Simulation summary

compound & space group & case & functional & remark & result \\
\hline
D019 Co$_3$Mo(10$\bar{1}$1) surface & P6$_3$/mmc, #194 & outermost layer MoCo, subsurface 2 Co & r2SCAN meta-GGA & - & workfunction 4.21 eV \\
alpha-aluminum oxide & - & zinc-hafnium pair ($\mathrm{Zn_{Al}}$–$\mathrm{Hf_{Al}}$) & PBE0 & - & binding energy E$_b$ (energy cost of separating the pair) for ($\mathrm{Hf_{Al}}$-$\mathrm{Zn_{Al}}$)$^{2+}$ formed from $\mathrm{Hf_{Al}}^{1+}$ + $\mathrm{Zn_{Al}}^{1+}$ -0.17 eV; binding energy E$_b$ (energy cost of separating the pair) for ($\mathrm{Hf_{Al}}$-$\mathrm{Zn_{Al}}$)$^{1+}$ formed from $\mathrm{Hf_{Al}}^{1+}$ + $\mathrm{Zn_{Al}}^{0}$ 0.14 eV; binding energy E$_b$ (energy cost of separating the pair) for ($\mathrm{Hf_{Al}}$-$\mathrm{Zn_{Al}}$)$^{0}$ formed from $\mathrm{Hf_{Al}}^{1+}$ + $\mathrm{Zn_{Al}}^{1-}$ 0.77 eV; binding energy E$_b$ (energy cost of separating the pair) for ($\mathrm{Hf_{Al}}$-$\mathrm{Zn_{Al}}$)$^{1-}$ formed from $\mathrm{Hf_{Al}}^{0}$ + $\mathrm{Zn_{Al}}^{1-}$ 0.22 eV \\
Pd$_2$La$_2$O$_5$ & P4$_2$/m, #84 & vacancy on the palladium sublattice ($\mathrm{V_{Pd}}$) & r2SCAN with HSE06 band edges & further charges may be stable & PL FWHM (300 K, electron capture, initial charge -1) 0.43 eV \\
AlCuTeSe(011) surface & I2$_1$2$_1$2$_1$, #24 & outermost layer Te, subsurface Al, from the bulk band edges & r2SCAN meta-GGA & - & ionization energy 5.10 eV \\
InGaZnO$_4$ (IGZO) & P2/m, #10 & lithium-lithium pair ($\mathrm{Li_{Zn}}$–$\mathrm{Li_{Zn}}$), compositionally ordered alloy & r2SCAN meta-GGA & - & binding energy E$_b$ (energy cost of separating the pair) for ($\mathrm{Li_{Zn}}$-$\mathrm{Li_{Zn}}$)$^{1-}$ formed from $\mathrm{Li_{Zn}}^{1-}$ + $\mathrm{Li_{Zn}}^{0}$ -0.12 eV; binding energy E$_b$ (energy cost of separating the pair) for ($\mathrm{Li_{Zn}}$-$\mathrm{Li_{Zn}}$)$^{2-}$ formed from $\mathrm{Li_{Zn}}^{1-}$ + $\mathrm{Li_{Zn}}^{1-}$ -0.39 eV \\
Hg2(AsO4)F & C2/c & As vacancy & r2SCAN with HSE06 band edges & further charges may be stable & double acceptor level (1−/2−) above E$_v$ 2.18 eV; double acceptor level (1−/2−) below E$_c$ 0.03 eV \\
LiErGe & P-62m & (10-10) surface, ending in Li over LiErGe & r2SCAN meta-GGA & - & workfunction 2.88 eV \\
GaMg$_2$CuS$_4$ & I$\bar{4}$2m, #121 & vacancy on the copper sublattice ($\mathrm{V_{Cu}}$), defect formation energy minimized over growth conditions & r2SCAN with HSE06 band edges & further charges may be stable & defect formation energy E^f for a mid-gap Fermi level -0.06 eV \\
ZnSe (zinc(II) selenide) & - & nitrogen on the selenium site ($\mathrm{N_{Se}}$), defect formation energy minimized over growth conditions & r2SCAN with HSE06 band edges & - & defect formation energy E^f for a mid-gap Fermi level 1.70 eV \\
SrMg2Pd & Cmcm & (100) surface, ending in SrMg2Pd over SrMg2Pd & r2SCAN meta-GGA & - & surface formation energy 0.80 J/m² \\
V$_2$Zn$_4$O$_9$ & P2$_1$, #4 & native vanadium interstitial & DD-RSH-CAM & further charges may be stable & transition level (5+/4+) above E$_v$ 0.38 eV; transition level (5+/4+) below E$_c$ 5.27 eV; transition level (4+/3+) above E$_v$ 1.73 eV; transition level (4+/3+) below E$_c$ 3.92 eV; triple donor level (3+/2+) above E$_v$ 2.02 eV; triple donor level (3+/2+) below E$_c$ 3.63 eV \\
HfEr$_2$S$_5$ & Pnma, #62 & zirconium on the erbium site ($\mathrm{Zr_{Er}}$) & r2SCAN with HSE06 band edges & further charges may be stable & N$_{unpaired}$ (excluding 4f, q = +1) 0.00; N$_{unpaired}$ (excluding 4f, q = 0) 1 \\
Au$_2$Y$_7$Te$_2$(100) surface & Imm2, #44 & outermost layer Au2Y7Te2, subsurface Au2Y7Te2 & r2SCAN meta-GGA & - & workfunction 3.09 eV \\
Mg2Mo3O8 & P63mc & - & r2SCAN with HSE06 band edges & only lower bounds & p-type doping limit above the VBM 1.03 eV; n-type pinning energy below the conduction band minimum -0.47 eV \\
AuIr$_2$Mg$_8$(010) surface & C2/m, #12 & outermost layer AuIr2Mg8, subsurface AuIr2Mg8 & r2SCAN meta-GGA & - & workfunction 3.87 eV \\
Y6Ni20P13 & P-6 & (11-20) surface, ending in YP over Ni and Ni and, on the other side, ending in Ni3P over Ni & r2SCAN meta-GGA & - & average surface energy 1.74 J/m²; average tensile surface stress (τ$_{11}$ + τ$_{22}$)/2 0.7 N/m \\
AgZrO$_5$As(11$\bar{1}$) surface & C2/c, #15 & outermost layer O, subsurface Zr, from the bulk band edges & HSE06 hybrid DFT & - & ionization energy 7.51 eV \\
Zr$_2$SiAsTe$_2$ & P$\bar{4}$m2, #115 & - & r2SCAN+rVV10 & - & formation energy from the elements -0.98 eV/atom \\
Al$_3$PdNi$_2$Zr$_3$(0001) surface & P$\bar{6}$2m, #189 & outermost layer Zr$_3$Pd, subsurface Ni$_2$Al$_3$ & r2SCAN meta-GGA & - & workfunction 3.58 eV \\
SnSiO$_3$(001) surface & P2/c, #13 & outermost layer a half layer of O, subsurface O, O and Sn$_2$O, from the bulk band edges & r2SCAN meta-GGA & - & electron affinity (EA) 3.01 eV \\
TaTiO$_4$(310) surface & I4$_1$md, #109 & outermost layer 2 O, subsurface 2 O, TiTa and 2 O, from the bulk band edges & r2SCAN+U & - & electron affinity (EA) 3.92 eV \\
VTaO$_4$(010) surface & P2/c, #13 & outermost layer 2 O, subsurface V & r2SCAN+U & - & magnetic moment within the atomic spheres of the uppermost V atoms 1.43 μB \\
InCuGeSe$_4$ & I$\bar{4}$, #82 & tin on the indium site ($\mathrm{Sn_{In}}$) & r2SCAN+rVV10 with HSE06 band edges & - & no. of unpaired e⁻ (charge +1) 0.00; no. of unpaired e⁻ (charge 0) 1; no. of unpaired e⁻ (charge -1) 0.00 \\
Y$_2$O$_3$ (yttria) & Ia$\bar{3}$, #206 & vacancy-mediated magnesium diffusion on the yttrium sublattice, bixbyite, 4- charge state & HSE06 hybrid DFT & The guest and the vacancy have formal charges of one sign, so they may repel, and be kept together only by the definition & migration barrier for 3D diffusion 2.41 eV; highest transition state energy for dopant hopping 1.58 eV \\